According to PET-MAD-S 1.6 (machine-learned potential), the (010) face of Rh1 Si2 Y2 (space group C2/m, monoclinic) (slab thickness = 4.2 Å) has a surface energy per unit area of 1.71 J/m².
According to rVV10, a neutral W vacancy (5-fold site) in Ta2W2S7Te (space group P1) (24-atom cell, from the pure elements) (remark: doubtful: it relaxed to a cell whose proportions differ from the given one's by over 8%) has a defect formation enthalpy ΔHf of 2.96 eV.
According to vdW-DF3-opt1, Nb3 Ti4 (space group P2_1/m, monoclinic) has an electronic density of states near the Fermi level (within about 0.4 eV) of 1.558 states/eV per atom.
At the OFR2 level, Zr4Zn6AlSn5 (space group Fmmm) shows a calculated energy gap of 0.00 eV.